First-principles data

With vdW-DF2, we obtain for EtCOOH adsorbed on bare Ru(0001) (non-dissociative adsorption, θ = 0.99 nm⁻²) a shortest bond from adsorbate O to surface Ru of 2.25 Å.
With r²SCAN+rVV10, we obtain for tricarbonyl(1,3-cyclohexadiene)ruthenium adsorbed on bare RuO2(110) (coverage 0.85 per nm², intact) (remark: partly dissociated, with a bond stretched by over 18%; the slab's magnetism is unchecked; the slab's magnetism is probably much exaggerated) a shortest bond from adsorbate O to surface Ru of 2.13 Å, a shortest bond from adsorbate C to surface O of 1.33 Å, a largest change in Ru-C bond length on adsorption of 1.432 Å, a largest change in C-O bond length on adsorption of 0.094 Å and a largest change in C-C bond length on adsorption of -0.089 Å.